Crystal	Symmetry	Case	Theory	Remark	Result
LaScRu2O6	R3, No. 146	-	r2SCAN meta-GGA	-	volume per atom 12.2 Å³ per atom
FePd2Cu(110) surface	P4/mmm, No. 123	5.8 Å slab	PBEsol+DMFT	-	maximum PM-phase persistent d-shell moment 2.996 μ_B; largest instantaneous d-shell moment m_inst 3.083 μ_B
Ba2SbSnP	P21/m	(100) surface, 22.1 Å film	PET-OMAD-S (machine-learned potential)	-	surface energy per unit area 0.24 J/m²
Nb3Mo2Ru	Cmmm	-	PET-OMat-S (machine-learned potential)	-	minimum optical phonon frequency ω_min at the Γ point (imaginary modes negative) 124.6 cm^-1
Zr2BiAs	P63/mmc	In substituting for Bi, 1 in 8	r2SCAN+SOC	-	average DOS within approximately ±0.4 eV of the Fermi level 0.459 states/eV per atom
Ti7Bi	I4/mmm, No. 139	Mn substituting for Ti (next to 4 Bi and 8 Ti), 1 out of 28	HSE06 hybrid DFT	doubtful: it includes the strain energy of another functional's geometry	ΔE_sub -0.79 eV
ZrIr2Si	Cmcm, No. 63	-	PET-MAD-S 1.6 (machine-learned potential)	-	volume per atom 15.5 Å³ per atom
Al2BP2As	P3m1, No. 156	Si substituting for As (next to 4 Al), 1 out of 8	GGA-PBEsol	doubtful: the moment doesn't fit the electron count, so bands are partly filled on this k-mesh	total spin magnetic moment of the cell 0.556 μ_B; maximum local spin moment 0.089 μ_B
TiNb6Ga	Amm2, No. 38	Hf substituting for Ti, 1 out of 4	GGA-PBEsol	-	ΔE_sub 0.18 eV
RuIrO4(100) surface	I41md, No. 109	9.5 Å slab	r2SCAN meta-GGA	-	surface energy per unit area 1.68 J/m²
BaCa	R-3m, No. 166	-	vdW-DF2	-	average DOS within approximately ±0.4 eV of the Fermi level 1.559 states/eV per atom
Ag5In2Sn2	P-1, No. 2	-	GGA-PBEsol	-	minimum optical phonon frequency ω_min at the Γ point (imaginary modes negative) 17.65 cm^-1